r2SCAN meta-GGA gives Cu3Cr4S8 (R3m) a field gradient Vzz (Cu) of -2.74 ×10²¹ V/m², a field gradient's asymmetry (Cu) of 0.06, a quadrupole coupling size (Cu) of 14.6 MHz and a highest NQR line (Cu) of 7.29 MHz.
r2SCAN meta-GGA gives PtCu15Zn4 (P4/mmm) a colour CIELAB (L*) of 87, a colour CIELAB (a*) of 1, a colour CIELAB (b*) of 11 and a colour CIELAB (C*) of 11.
r2SCAN+U gives CaMoF5 (C2/c) a gap slope with pressure of 30.1 meV/GPa, a calculated gap slope with log volume of -2.22 eV, a calculated least direct gap slope with log volume of -2.40 eV, a log moment slope with log volume of 0.02 and a hydrostatic bulk modulus of 73.8 GPa.
r2SCAN+rVV10 predicts that CH4O2N2 (P212121) has an electrons per atom (filled shells, N 2p) of 3.7 and a band centre from the valence band top (filled shells, N 2p) of -6.03 eV.
r2SCAN+rVV10 gives Er6MnBi2 (P-62m) a sizes of spin moments without 4f moments (with spin-orbit coupling, Er) of 0.31 μB, a sizes of spin moments without 4f moments (with spin-orbit coupling, Mn) of 3.61 μB and a net spin moment without 4f moments (with spin-orbit coupling) of 0.96 μB per formula unit.
r2SCAN+rVV10 predicts that Ca5MgCl12 (C2/m) has an electron mass (along a) of 0.96 m_e, an electron mass (along b) of 0.97 m_e and an electron mass (normal to the ab plane) of 7.3 m_e.
r2SCAN meta-GGA predicts that Na6AmO6 (R-3) has an electron mass (in the ab plane) of 11 m_e and an electron mass (along c) of 20 m_e.
r2SCAN+rVV10 predicts that BiAlSe2 (C2/c) (remark: metallic, and in good metals electrons carry most of the heat) has a bulk over shear modulus of 3.01, a longitudinal sound speed of 3.80 km/s, a transverse sound speed of 1.82 km/s, a mean sound speed of 2.05 km/s, a Debye temperature of 209 K and a minimum lattice thermal conductivity of 0.49 W/(m K).
r2SCAN+rVV10 predicts that InCSO3F3 (P-1) has an energy above hull of 441 meV/atom, a cohesive energy of 4.21 eV/atom and a density of 3.14 g/cm³.
r2SCAN meta-GGA predicts that BaSrMg (I4mm) has a field gradient Vzz (Ba) of -3.25 ×10²¹ V/m², a field gradient's asymmetry (Ba) of 0.00, a quadrupole coupling size (Ba) of 18.5 MHz, a highest NQR line (Ba) of 9.26 MHz, a field gradient Vzz (Sr) of 1.14 ×10²¹ V/m² and a field gradient's asymmetry (Sr) of 0.00.
r2SCAN meta-GGA gives Ca3PdAg2 (Cmmm) an electrons per atom (filled shells, Pd 4d) of 9.7, a band centre from the Fermi level (filled shells, Pd 4d) of -2.84 eV, an electrons per atom (filled shells, Ag 4d) of 9.9 and a band centre from the Fermi level (filled shells, Ag 4d) of -5.14 eV.
r2SCAN meta-GGA predicts that Mg6GaBi (Amm2) has an interband ε2 (0.5 eV) of 146, an interband ε2 (0.75 eV) of 89, an interband ε2 (1 eV) of 74, an interband ε2 (1.25 eV) of 52, an interband ε2 (1.5 eV) of 35 and an interband ε2 (2 eV) of 26.
r2SCAN meta-GGA predicts that La4CuGa12 (Im-3m) has a volume of 20.8 Å³ per atom.
r2SCAN+rVV10 predicts that C5H6AgNO3 (P21/c) has a bulk modulus of 18 GPa.
r2SCAN meta-GGA gives K4CrO4(NO3)2 (P21/c) an electron density of states mass of 20 m_e, an effective density of conduction states at 300 K of 2.3e+21 per cm³, a distance to the next conduction band of 0.00 eV, a hole mass of 12 m_e, a hole density of states mass of 8.6 m_e and an effective density of valence states at 300 K of 6.3e+20 per cm³.
r2SCAN meta-GGA gives Sc4PdZn2Ga (R-3m) an interband ε2 (3 eV) of 13 and an interband ε2 (5 eV) of 9.8.